Calculated properties

LAK on r²SCAN geometries predicts that a Ga atom (neighbours O at 1.85, 1.85, 1.86, 1.89 and 2.29 Å; nearest metal Ga at 3.00 Å; 3.01 Å from the defect) at interstitial H (charge 0; as H on metal; nearest metals Ga at 2.0 Å, Ga at 2.4 Å, Ga at 2.9 Å, Ga at 3.0 Å and Ga at 3.0 Å) in amorphous Ga-Zn oxide (Ga:Zn = 5:1) (remark: a learned potential made the glass; the isotropic part lacks core polarization; this form is never the stable one in HSE06) has an isotropic component of the ⁶⁹Ga hyperfine coupling tensor of -23.5 MHz, a principal value of A(⁶⁹Ga) with the smallest magnitude of -22.2 MHz, a ⁶⁹Ga hyperfine coupling Ayy (intermediate-magnitude principal value) of -23.9 MHz and a ⁶⁹Ga HFC tensor principal value of greatest magnitude of -24.5 MHz.
HSE06 on r²SCAN geometries predicts that a Ga atom (neighbours O at 1.86, 1.86, 1.93, 1.95 and 1.98 Å; nearest metal In at 2.99 Å; 2.12 Å from the defect) at an O vacancy (charge +1; the missing O was bonded to 1 In and 3 Ga; nearest metals Ga at 1.8 Å, Ga at 2.1 Å, Ga at 2.5 Å, In at 2.5 Å and Ga at 3.2 Å) in amorphous phase of In-Ga-Zn-O with 1:4:1 cation stoichiometry (remark: not checked against measurements; a learned potential made the glass; this method's Ga and In couplings were 30 to 70% too small in two measured radicals; the isotropic part lacks core polarization; this form is never the stable one in HSE06) has an isotropic component of the ⁶⁹Ga hyperfine coupling tensor of 4.7 MHz, a principal value of A(⁶⁹Ga) with the smallest magnitude of 0.8 MHz, a ⁶⁹Ga hyperfine coupling Ayy (intermediate-magnitude principal value) of 1.3 MHz and a ⁶⁹Ga HFC tensor principal value of greatest magnitude of 11.8 MHz.